Computed values

compound & space group & system & theory & remark & result \\
\hline
Eu3Al2As4 & C2/c & (110) surface, ending in Eu over As & r2SCAN+rVV10 & - & surface energy γ 0.97 J/m^2 \\
discandium trisulfide & Fddd & Mn at the Sc position (Mn_Sc), Wyckoff position 16g (0.12, 0.12, 0.04) & r2SCAN with HSE06 band edges & - & zero-phonon line for hole capture in charge state -1 1.18 eV; Franck–Condon shift for hole capture at charge -1 0.50 eV; mean phonon energy ħω for hole capture at q = -1 32 meV; lower limit on the Huang–Rhys factor for hole capture by a center of charge -1 15.5; classical nonradiative hole-trapping barrier (defect charge -1 before capture) 0.24 eV; photoluminescence peak energy for radiative recombination of a valence-band hole with the defect in charge state -1 0.69 eV \\
Zr0.75Ti0.25O2 & P2_1/c & randomly substituted solid solution & r²SCAN & - & formation energy -3.61 eV per atom \\
Ca2(O2)F2 & C2/m & (1 1 -1) facet, terminated by F over O, from the bulk band edges & HSE & - & electron affinity (EA) 0.50 eV \\
Bi3AsTe6 & R3m & vacant Te site (Va_Te), site at 0 0 0.7, multiplicity 3, Wyckoff letter a & HSE & further charges may be stable & (0/2+) level relative to the valence band maximum 0.55 eV; (0/2+) level's depth below the conduction band minimum 0.09 eV \\
alpha-calcium difluoride & - & O–Y complex (O_F–Y_Ca) & HSE & the host may rearrange around O_F–Y_Ca(-2) & metastable (2-/-) level relative to the valence band maximum 9.14 eV; metastable (2-/-) level's depth below the conduction band minimum 0.32 eV \\
Si2Se & Cmcm & Br on Se's site & HSE & - & (0/+) level relative to the valence band maximum 0.43 eV; (0/+) level's depth below the conduction band minimum 0.07 eV \\
La3Ta2N6 & I4/mmm & (1 0 1) facet, terminated by TaN over N & r²SCAN & - & mean in-plane tensile surface stress 2.5 N/m \\
EuRu2Si2 & I4/mmm & (1 0 3) facet, terminated by Ru over Si & r²SCAN & - & μ_loc (topmost Eu atoms) 6.79 μ_B \\
Sn2WO5 & P2_1/c & (1 1 0) facet, terminated by SnO over O, half a plane of Sn2O2 and SnWO, from the bulk band edges & r2SCAN+rVV10 & - & electron affinity (EA) 3.69 eV \\
LaZn2Al & Cmcm & (001) surface, ending in Zn over LaAl & r²SCAN & - & surface energy γ 1.17 J/m^2 \\
SrCa3Te4 & Cmmm & La on Ca's site, site 4f at 0.25 0.25 0.5, in the growth that favours it most & r2SCAN+rVV10 with HSE06 band edges & - & ΔEf(q = +1) with the Fermi energy at the VBM -1.64 eV \\
RbPrTe4 & P4/nbm & (1 0 0) facet, terminated by 2 Te over RbPr, from the bulk band edges & r2SCAN+rVV10 & 4f levels left out & VBM depth below vacuum 4.20 eV \\
scandium orthotantalate & Pnc2 & native Ta interstitial (Ta_i) & r2SCAN with HSE06 band edges & - & number of unpaired electrons (q = -1) 0.00 \\
CaVO3 & C2/m & (110) surface, ending in half a plane of O over Ca & r²SCAN & - & WF 3.38 eV \\
zircon (ZrSiO4) & - & La–N complex (La_Zr–N_O) & r²SCAN & - & (0/+) level relative to the valence band maximum 0.76 eV; (-/0) level relative to the valence band maximum 1.02 eV; (2-/-) level relative to the valence band maximum 2.13 eV \\
CaV3O8 & C2/m & (001) surface, ending in half a plane of Ca over O, from the bulk band edges & r2SCAN+U & - & electron affinity (EA) 4.21 eV \\
Cu4ZnFeGe2S8 & Amm2 & (102) surface, ending in ZnGeS2 over Cu2S2 and, on the other side, ending in Cu2S2 over FeGeS2 & r²SCAN & - & avg. surface energy γs 0.59 J/m^2; energy of the lowest unoccupied surface state below the CBM 0.40 eV; average tensile surface stress (τ11 + τ22)/2 0.0 N/m \\
orthorhombic Gd2TiO5 & - & (0 0 1) facet, terminated by O over Gd, from the bulk band edges & HSE & - & electron affinity (EA) 1.47 eV \\
KNaS & Pnma & Cl on S's site, in the growth that favours it most & r2SCAN with HSE06 band edges & further charges may be stable & defect formation energy at mid-gap -0.25 eV \\
Y3C2 & P-3m1 & - & r2SCAN+rVV10 & - & calculated Eg 0.00 eV \\
chalcopyrite Ga0.5Al0.5N & - & neutral vacant N site (Va_N), N-rich limit & r²SCAN & - & energy of formation 5.08 eV \\
Sr2MgMoO6 & I4/m & Mo vacancy & HSE & further charges may be stable & (6-/2-) level relative to the valence band maximum 2.70 eV; (6-/2-) level's depth below the conduction band minimum 0.84 eV \\
Lu0.2Sc1.8Si2O7 & C2/m & randomly substituted solid solution & HSE & - & Eg to the CB edge at the BZ-boundary k-point (0, 1, 0.5) 6.84 eV \\
Li2Mg2P3O9N & P2_13 & S at the O position (S_O), Wyckoff site 12b, x = 0.01, y = 0.89, z = 0.21 & r2SCAN with HSE06 band edges & further charges may be stable & number of unpaired electrons (q = +1) 1; number of unpaired electrons (q = 0) 0.00 \\
α-gallium mononitride & - & P–Ga complex (P_N–Ga_i) & HSE & - & complex binding energy ((P_N–Ga_i)³⁺ formed from P_N⁰ + Ga_i³⁺, energy cost of separating the pair) 0.58 eV; complex binding energy ((P_N–Ga_i)⁺ formed from P_N⁰ + Ga_i⁺, energy cost of separating the pair) 0.63 eV \\
trivanadium tetrasulfide & P6_3/m & (10-10) facet, terminated by half a plane of S over S and VS & r²SCAN & - & WF 5.11 eV \\
BaV4O9 & P2/c & neutral vacant Ba site (Va_Ba), Ba-rich limit & r2SCAN+U & - & ΔM_tot 0.0 μ_B \\
Ge8Se7S & P-1 & Se vacancy, site 2i at 0.39 0.41 0.65 & r2SCAN+rVV10 with HSE06 band edges & further charges may be stable & zero-phonon transition energy for electron capture by the q = +2 defect 0.92 eV; structural relaxation energy after a defect of charge +2 captures an electron 0.45 eV; ⟨ħω⟩ (e⁻ capture, initial q = +2) 9 meV; lower bound on the Huang–Rhys factor S for electron capture in charge state +2 47.5; classical barrier for nonradiative electron capture in the +2 charge state 0.12 eV; photoluminescence peak energy for radiative recombination of a conduction-band electron with the defect in charge state +2 0.47 eV \\
LaSiBO5 stillwellite & P3_1 & F at the O position (F_O), site at 0.55 0.4 0.67, multiplicity 3, Wyckoff letter a & r2SCAN with HSE06 band edges & further charges may be stable & (-/+) level relative to the valence band maximum 4.93 eV; (-/+) level's depth below the conduction band minimum 2.24 eV \\
Ga2(SO4)(TeO3)(OH)2 & P21/m & - & r2SCAN+rVV10 & - & dNN(H–O) 0.97 angstrom; dNN(S–O) 1.46 angstrom; dNN(Te–O) 1.92 angstrom; dNN(Ga–O) 1.93 angstrom \\
ScAl3C3 & P6_3/mmc & vacant Sc site (Va_Sc) & HSE & - & (-/0) level relative to the valence band maximum 0.00 eV; (-/0) level's depth below the conduction band minimum 0.74 eV; (2-/-) level relative to the valence band maximum 0.00 eV; (2-/-) level's depth below the conduction band minimum 0.74 eV; (3-/2-) level relative to the valence band maximum 0.01 eV; (3-/2-) level's depth below the conduction band minimum 0.73 eV \\